| Formula | Space group | System | Functional | Result |
|---|---|---|---|---|
| CuAl2-type FeGe2 | - | indium atom occupying a germanium lattice site, 1 in 16 | HSE06 | near-Fermi-level density of states (DOS, window half-width ≈ 0.4 eV) 0.286 states/eV per atom; spin polarisation of the electronic states near the Fermi level 5.77 %; largest local spin magnetic moment μ_spin 2.731 μ_B |
| Ca2Cu3O5 | Cmmm, orthorhombic | - | r2SCAN | ΔH_f -1.72 eV per atom |
| AcRhH6 | R-3m, rhombohedral | cobalt atom occupying a rhodium lattice site, 1 in 4 | DD-r²SCANH | calculated largest E_g near the Fermi energy 3.590 eV; calculated occupied-unoccupied gap 3.590 eV |
| Ni4AgAl5 | P4/mmm, tetragonal | - | r²SCAN+rVV10 | ΔH_f -0.54 eV per atom |